Calculated properties

(010) Al5 Co6 Ti1 surface [Cmmm, #65], 12.0 Å film; SOGGA; WF: 4.9 eV
(11-20) ordered Ag3In0.5Al0.5 surface [R-3, #148], 3.8 Å film; PBEsol; WF: 4.4 eV
(100) Si4 Ti1 W1 surface [C2/m, #12], 13.6 Å film; WC; WF: 4.5 eV
(100) Al2 Ba1 Sn2 surface [P4/nmm, #129], 7.6 Å film; r²SCAN; WF: 3.7 eV